We ran B3LYP-D4/C-PCM with no outer waters on the [Ce(H2PO4)(H2O)8]³⁺ complex in water (tricapped trigonal prismatic, singlet, ligand bound by 1 phosphoryl O, protonated at phosphoryl O ×2; ligand, in any protonation state: phosphate) and found that its highest harmonic wavenumber is 3820 cm-1.

We ran r2SCAN meta-GGA on Re at the Σ11 (113)[1-10] symmetric tilt grain boundary in bcc Mo (substituting for Mo 2.0 Å from the boundary plane, one solute atom per 0.99 nm²) (remark: this method missed its lab check) and found that its segregation energy from a substitutional site in bulk Mo (negative if bound) is -0.19 eV.

When a Co atom (in C4CoO4; bonded to 4 C, and to Si of the surface; Co-C 1.75 to 2.02 Å, Co-surface Si 2.28 Å) of reacted Co2(CO)8 (split into 2 × C4CoO4 (on Co and Si)) on bare CoSi2(111), ending in a Si-Co-Si trilayer (coverage 0.91 per nm²) is calculated with r²SCAN on r²SCAN+rVV10 geometries (remark: other products may be lower), the Bader charge of Co (ground state) is 0.38 e, the Bader charge of Co (with the core hole, counting its charge) is 0.29 e and the adsorbate's gain of Bader electrons with the core hole (which overstates the charge transfer) is 0.80.

We ran r²SCAN with half a core hole on an O atom (neighbours Ga at 1.85 Å (which has 4 O), Ga at 1.87 Å (4 O), Zn at 2.09 Å (3 O); 3.16 Å from the defect) at an O vacancy (charge 0; the missing O was bonded to 1 In, 1 Ga and 2 Zn; nearest metals Zn at 1.6 Å, Ga at 1.8 Å, Zn at 1.8 Å, In at 2.9 Å and Zn at 3.4 Å) in amorphous oxide with a metal composition of In:Ga:Zn = 2:1:2 (1 eV broadening applied, energy calibrant: measured ZnO peak) (remark: such values missed their lab check; a learned potential made the glass) and found that its onset of the O K-edge absorption (where the cross-section reaches 0.25 Mb) is 532.30 eV, its centroid of the O K-edge absorption (over 528 to 548 eV) is 538.78 eV, its peak energy of the O K-edge absorption (1st of 4 peaks) is 534.5 eV, its peak energy of the O K-edge absorption (2nd of 4 peaks) is 536.7 eV, its peak energy of the O K-edge absorption (3rd of 4 peaks) is 538.5 eV and its peak energy of the O K-edge absorption (4th of 4 peaks) is 543.5 eV.

When an O atom (bonded to 2 In, 1 Ga and 1 Zn; 2.53 Å from the defect) at an O vacancy holding one H (charge -1; as H on metal; the missing O was bonded to 2 Ga and 1 Zn; nearest metals Ga at 1.6 Å, Zn at 1.7 Å, Ga at 2.1 Å, Ga at 3.1 Å and Zn at 3.5 Å) in non-crystalline InGaZnO4 formed by cooling at 3 kelvin per picosecond is calculated with r2SCAN meta-GGA (remark: such values missed their lab check; a learned potential made the glass; it may ionize in a larger cell; metals trap two of the electrons, and in HSE06 such forms are almost never as stable as charge +1; the sign means little, as η is near 1), the quadrupole coupling C_Q of ¹⁷O is -1.55 MHz and the field-gradient asymmetry η is 0.99.

We ran transition-state theory on r²SCAN+rVV10 on one CO molecule in phosphosilicate glass with one P to eight Si (modelled as Si32P4O74) (at one cell's bottleneck, in a ring of 8 Si and 8 O atoms, centred 1.76 Å from the nearest atom of the undisturbed glass, closest contact C to O 2.41 Å) (remark: not checked against measurements; the glass is a bond-switching model; uncertain by an order of magnitude or more; a real film may be far more permeable) and found that its log10 of the permeability in mol/(m s Pa) (that cell's, dilute gas, 25 °C) is -33.8, its log10 of the permeability in mol/(m s Pa) (that cell's, dilute gas, 200 °C) is -26.9, its log10 of the permeability in mol/(m s Pa) (that cell's, dilute gas, 400 °C) is -23.4 and its log10 of the permeability in mol/(m s Pa) (that cell's, dilute gas, 900 °C) is -19.7.

We ran r²SCAN-D4/SMD//B3LYP-D4 on the aqueous oxidation of the Si-Si bond of Si(SiH3)2(OH)-SiH3 (a cluster model of silicon) by H2O2 with H3O⁺ (3 additional explicit water molecules, 1 M preassociated etchant, single-step oxidation) (remark: this method missed its lab check; the change with temperature is unreliable) and found that its log10 of the Eyring rate per bond in s⁻¹ (80 °C, 1 mol/L of preassociated etchant) is 1.6.

We ran rev-vdW-DF2 on the cleavage of adsorbed SiClF into adsorbed SiCl and one F adatom on the Si-terminated (021) face of TiSi2 in the C49 structure (lattice constants ordered a < c < b) and found that its F-Si distance in the transition state (breaking bond) is 2.06 Å, its magnitude of the transition state's imaginary frequency (rigid slab) is 197 cm-1, its net Bader charge on the adsorbate in the transition state is -0.69 e and its zero-point correction to the forward barrier is -0.04 eV.

We ran r²SCAN on r²SCAN+rVV10 geometries on a surface Si atom (bonded to 4 Ni and Si, and to C and Co of the adsorbate; 0.1 Å above the adsorbate-free surface's top heavy atom) beside intact adsorbed CoCp(CO)2 on pristine (010) facet of Pnma NiSi (smallest lattice constant b) (surface coverage 0.89 nm⁻²) (remark: the thin slab distorts; the surface is metastable, as it has a lower form; partly dissociated, with a bond stretched by over 18%; a bond of the surface opens) and found that its Bader charge of Si (ground state) is 0.79 e and its Bader charge of Si (with the core hole, counting its charge) is -0.06 e.

When substitutional F at the O site in a-InGaZnO with In:Ga:Zn = 4:2:3 (first shell of the O site before the defect is introduced: Ga at 1.83 Å, Zn at 2.03 Å, In at 2.18 Å) is calculated with HSE06 (relaxed in HSE06) (remark: a learned potential made the glass; not checked against measurements; one site in one model), the transition level below conduction band (+1/-1) is -1.04 eV.

We ran HSE06 hybrid DFT on a tantalum-on-silicon substitution in beta-Si3N4 (remark: this method missed its lab check on levels) and found that its emission width at 300 K (hole capture at charge 0) is 0.66 eV.

We ran r²SCAN-D4//ωB97X-D3(BJ) on the gas-phase dissociative ionization e⁻ + YHEt2 → YEt2⁺ + H + 2 e⁻ (remark: not checked against measurements) and found that its thermochemical threshold energy at 0 K is 8.12 eV.

We ran HSE06 on r²SCAN geometries on an In atom (bonded to 6 O; 2.86 Å from the defect) at interstitial H (charge +1; as a hydroxyl; nearest metals Ga at 2.5 Å, Ga at 2.6 Å, Ga at 2.6 Å, In at 2.8 Å and In at 2.9 Å) in amorphous In-Ga-O with In:Ga = 2:1 (remark: such values missed their lab check, which had only other elements; a learned potential made the glass) and found that its quadrupole coupling C_Q of ¹¹⁵In is 219 MHz.

We ran DD-RSH-CAM on Ta on Zr's site in ZrO2 (Pca21) (remark: this method missed its lab check on levels) and found that its emission width at 300 K (hole capture at charge 0) is 0.71 eV.

We ran optB88-vdW//rev-vdW-DF2 on a layer of adsorbed SiCl on Mo/Si-terminated tetragonal MoSi2(110) (supercell area of 1.25 nm²) (remark: not checked against measurements) and found that its mean formation energy per adsorbate (0.8 per nm², against SiH4(g), HCl(g) and H2(g)) is -1.51 eV, its mean formation energy per adsorbate (3.2 per nm², against SiH4(g), HCl(g) and H2(g)) is -1.50 eV, its mean formation energy per adsorbate (5.6 per nm², against SiH4(g), HCl(g) and H2(g)) is -1.52 eV, its mean formation energy per adsorbate (7.2 per nm², against SiH4(g), HCl(g) and H2(g)) is -1.48 eV and its mean formation energy per adsorbate (8.0 per nm², against SiH4(g), HCl(g) and H2(g)) is -1.44 eV.

We ran r²SCAN+rVV10 on the reaction Si-Si + NH3 → Si-NH2 + H-Si of one molecule with one Si-Si bond in amorphous SiO_x network with stoichiometry x = 1.5 (represented by Si44O66) (at one 2.29 Å bond picked as typical, with the attacked Si bonded to 2 O and 2 Si, and the leaving Si to 1 O and 3 Si at angles of 101°, 104° and 110° to the bond, at the transition state) (remark: the glass is a bond-switching model; other bonds change too) and found that its Bader charge of the attacked Si is 1.99 e, its Bader charge of the leaving Si is 0.95 e, its Bader charge of the molecule's N is -1.43 e and its Bader charge of the transferred H is -0.70 e.